Calculated properties

1. amorphous In-Ga oxide (In:Ga = 1:1), O atom (bonded to 4 In; to 3 In without the defect; 3.73 Å from the defect) at interstitial H (charge -1; as a hydroxyl; nearest metals Ga at 2.4 Å, In at 2.5 Å, In at 2.6 Å, Ga at 2.6 Å and Ga at 2.8 Å): DFT-r2SCAN (remark: not checked against measurements; a learned potential made the glass; it may ionize in a larger cell; metals trap two of the electrons, and in HSE06 such forms are almost never as stable as charge +1; includes a lasting rearrangement of the glass; without the cell's charged background, about 0.2 eV higher per unit of positive charge; with the core hole its sign may differ) initial-state O 1s binding-energy shift (relative to its element's mean in the defect-free film) -0.38 eV, initial-state O 1s binding-energy shift (relative to the same atom without the defect) 0.07 eV
2. [VO(NO3)(H2O)4]+ (solvent: water), distorted octahedral, doublet, ligand bound by 1 O; ligand, in any protonation state: nitrate: B3LYP-D4/C-PCM with no outer waters bond length from V to the ligand's O 2.021 Å, bond length from V to oxo 1.575 Å, shortest bond length from V to water 2.038 Å, longest bond length from V to water 2.250 Å
3. pristine (010) facet of Pnma NiSi (smallest lattice constant b), surface Si atom (bonded to 4 Ni and Si, and to Co of the adsorbate; 0.1 Å above the adsorbate-free surface's top heavy atom; one of 2 alike) beside intact adsorbed CoCp2, adsorbed at an areal density of 0.89/nm²: r²SCAN ΔSCF on r²SCAN+rVV10 geometries (remark: its lab check passed, but had no case like this; the thin slab distorts; the surface is metastable, as it has a lower form; partly dissociated, with a bond stretched by over 18%; a bond of the surface opens) core-level Si 2p3/2 binding energy (from the Fermi level, calibrated to one measured line) 99.02 eV, core-level Si 2p3/2 binding-energy shift (relative to the substrate's own line) -0.55 eV, initial-state part of the Si 2p3/2 shift (relative to the substrate's own line) -0.41 eV, final-state (screening) part of the Si 2p3/2 shift (relative to the substrate's own line) -0.14 eV
4. gaseous S(OEt)2⁻, doublet, anion of: diethoxosulfur: ωB97X-D3(BJ) S-O distance (center to ligand) 1.858 Å, O-S-O angle 160 degrees
5. monolayer CuScP2Se6 in the CuInP2S6 structure, P up, relaxed from a polar starting geometry: DFT (LDA) (remark: not checked against measurements; it has no polar well) calculated band gap 0.7 eV
6. amorphous In-Ga-Zn oxide (In:Ga:Zn = 1:2:1), Ga atom (bonded to 4 O; 3.62 Å from the defect) at an O vacancy holding one H (charge -1; as H on metal; the missing O was bonded to 1 In, 1 Ga and 1 Zn; nearest metals Zn at 1.7 Å, Ga at 1.9 Å, In at 2.6 Å, Ga at 3.0 Å and Ga at 3.4 Å): DFT-r2SCAN (remark: such values missed their lab check; a learned potential made the glass; it may ionize in a larger cell; metals trap two of the electrons, and in HSE06 such forms are almost never as stable as charge +1; the sign means little, as η is near 1) quadrupole coupling C_Q of ⁷¹Ga -11.4 MHz, field-gradient asymmetry η 1
7. (101) face of alpha-cristobalite SiO2 carrying 4.9 hydroxyls per square nanometre as single silanols, C atom (in C7H19HfN2O; bonded to 3 H and N; 3.9 Å above the adsorbate-free surface's top heavy atom) of the adsorbed product of the step O-Hf(NEtMe)3* + MeOH → O-Hf(NEtMe)2(OMe)* + HNEtMe (earlier: Hf(NEtMe)4 binds at O-H and loses NEtMe as HNEtMe), adsorbed at an areal density of 0.61/nm²: r²SCAN ΔSCF on r²SCAN+rVV10 geometries (remark: not checked against measurements; the product may have lower forms) core-level C 1s binding-energy shift (relative to C bonded to 3 H and N in gaseous Hf(NEtMe)4, a mean over 4 such atoms) -0.21 eV, initial-state part of the C 1s shift (relative to C bonded to 3 H and N in gaseous Hf(NEtMe)4, a mean over 4 such atoms) 0.13 eV, final-state (screening) part of the C 1s shift (relative to C bonded to 3 H and N in gaseous Hf(NEtMe)4, a mean over 4 such atoms) -0.34 eV
8. HfO2 [Pca21], La on Hf's site next to Zr on Hf's site, charge 0, spin 1/2, about C1 symmetry, nucleus: Hf with 7 O at 2.01 to 2.32 Å, 2.09 Å from the atom with the most spin: r²SCAN on HSE06 geometries (remark: a lower, rearranged state exists; the electron may be partly the host's own; the isotropic part lacks core polarization) isotropic ¹⁷⁷Hf hyperfine coupling a -20.2 MHz, axial ¹⁷⁷Hf hyperfine coupling b (A∥ = a + 2b) -0.91 MHz
9. C [Fd-3m], B on C's site next to O on C's site, charge -2, spin 1/2, about C1 symmetry, nucleus: B with 1 O at 1.44 Å and 3 C at 1.57 to 1.61 Å, part of the defect, 2.77 Å from the atom with the most spin: DFT-HSE06 quadrupole coupling eQVzz/h of ¹¹B 1.60 MHz, field-gradient asymmetry η 0.27, net spin on the atom (in its Voronoi cell) 0.000 electrons, net p spin on the atom (in its PAW sphere) -0.001 electrons
10. Ge4Se3S [#2], Ag_i center, ordered compound, μ_i set to the pure elements: DFT-HSE06 (remark: a lower state may be missing; not checked against measurements) formation energy with Fermi level in mid gap 1.13 eV, most stable charge with Fermi level in mid gap 1 e, formation energy with Fermi level at valence band top (charge +1) 0.40 eV, formation energy with Fermi level at valence band top (charge -1) 2.44 eV
11. Pb2ZrTiO6 [#160], Co_i center: DFT-r2SCAN (remark: this charge state isn't settled) Bader charge of the Co atom (defect charge +7) 1.48 e, Bader charge of the Co atom (defect charge +5) 1.36 e, Bader charge of the Co atom (defect charge +3) 1.31 e, Bader charge of the Co atom (defect charge +2) 1.01 e, Bader charge of the Co atom (defect charge +1) 0.74 e, Bader charge of the Co atom (defect charge 0) 0.53 e
12. 4H-SiC(0001) with 1 ML OH (one per top Si), reaction O-H* + TiCl4 → O-TiCl3* + HCl (first ligand exchange), A_cell = 0.98 nm²: transition-state theory on HSE06-D3(BJ)//r²SCAN+rVV10 (remark: r2SCAN+rVV10 missed its lab check on barriers; a higher saddle may lie on the way; on the hexagonally stacked one of this polytype's two terraces) log10 of the rate constant of crossing the barrier in s⁻¹ (from the adsorbed state, 300 °C) 4.5, log10 of the rate constant of crossing the barrier in s⁻¹ (from the adsorbed state, 400 °C) 5.4
13. product complex of the gas-phase protolysis RuCp2 + CH3C(O)OH → Ru(CH3C(O)O)Cp + CpH, spin-zero state: r²SCAN-D4//ωB97X-D3(BJ) (remark: not checked against measurements) enthalpy at 298 K relative to the separated reactants 68.8 kJ/mol
14. m-Hf0.5Zr0.5O2 (001) slab in vacuum (P21/c, 6 cation layers), Hf and Zr planes in alternation, 2×1 cell, bare slab, 2 Sm substituted for Hf and 1 O vacancy per 53 Å² cell, dopants in the surface cation layer of the pre-doping lower-vacuum-level face: LDA on r²SCAN+rVV10 geometries (remark: the same calculation in r2SCAN+rVV10 missed its lab check; includes a rearrangement of a face with the dopants in the middle) segregation energy from the film's middle (negative if favorable) -0.940 eV per Sm
15. interstitially incorporated Ga in amorphous Ir45Ta55, largest interstitial voids as initial sites, relaxed, arithmetic mean over sites: DFT-r2SCAN (remark: a learned potential made the glass) Bader charge of Ga (at rest) -0.04 e, Bader volume of Ga (at rest) 13.4 Å³, magnetic moment of Ga (at rest) 0 μB, distance from Ga to its nearest atom (at rest) 2.47 Å
16. 2H-AlN, Sn_Al center, defect charge of +1: r²SCAN + T-matrix (remark: not checked against measurements; the defect's scattering is probably a little low; a charged defect's resonance can depend on the cell's size) lowest resonant phonon-scattering frequency (sharp or broad, from the scattering phase shifts) 4.2 THz